{"compound": "gallium arsenide", "system": "V_As-Si_As associate, charge +1, spin 1/2, about Cs symmetry, nucleus: Ga with 4 As at 2.45 to 2.47 Å, 4.02 Å from the atom with the most spin, mean of 2 alike", "method": "DD-PBE0 on HSE06 geometries", "remark": "this charge is never the stable one; the isotropic part lacks core polarization", "isotropic ⁶⁹Ga hyperfine coupling a [MHz]": 46.9, "axial ⁶⁹Ga hyperfine coupling b (A∥ = a + 2b) [MHz]": 3.95}
{"compound": "gallium phosphide", "system": "Hᵢ-Te_P associate, charge +1, spin 1/2, about Cs symmetry, nucleus: Ga with 3 P at 2.32 to 2.36 Å, 1 H at 2.61 Å and 1 Te at 2.66 Å, 3.69 Å from the atom with the most spin", "method": "r2SCAN on HSE06 geometries", "remark": "this charge is never the stable one; the isotropic part lacks core polarization; in a test radical the isotropic part was over 25% off the all-electron value", "isotropic ⁶⁹Ga hyperfine coupling a [MHz]": 320, "axial ⁶⁹Ga hyperfine coupling b (A∥ = a + 2b) [MHz]": 11.2}
{"compound": "gallium nitride", "system": "Fᵢ-As_N associate, charge 0, spin 1/2, about Cs symmetry, nucleus: Ga with 4 N at 1.93 to 1.95 Å, 4.5 Å from the atom with the most spin, mean of 2 alike", "method": "PBEsol on HSE06 geometries", "remark": "this charge is never the stable one; rough, as it's sensitive to the k-mesh; the isotropic part lacks core polarization", "isotropic ⁶⁹Ga hyperfine coupling a [MHz]": -4.80, "axial ⁶⁹Ga hyperfine coupling b (A∥ = a + 2b) [MHz]": 2.30}
{"compound": "beta-gallium oxide", "system": "Ti_Ga-Be_Ga associate, charge +1, spin 1/2, on the Ga site with 4 O at a mean 1.84 Å and the Ga site with 6 O at a mean 2.00 Å, about Cs symmetry, nucleus: Ga with 6 O at 1.94 to 2.10 Å, 4.18 Å from the atom with the most spin, mean of 2 alike", "method": "DFT-HSE06", "remark": "the isotropic part lacks core polarization", "isotropic ⁶⁹Ga hyperfine coupling a [MHz]": -3.33, "axial ⁶⁹Ga hyperfine coupling b (A∥ = a + 2b) [MHz]": 0.22}